BiNi$_4$Ta (P4/nmm, no. 129) / r2SCAN meta-GGA / crystal density: 11.21 g cm⁻³ / decomposition energy (negative if stable): 5 meV per atom / E$_{coh}$: 5.03 eV atom⁻¹ / density of states at the Fermi energy: 0.29 per eV per atom
PbMn$_2$ (I4/mmm, no. 139) / r2SCAN meta-GGA / crystal density: 8.69 g cm⁻³ / E$_{coh}$: 2.90 eV atom⁻¹ / density of states at the Fermi energy: 0.384 per eV per atom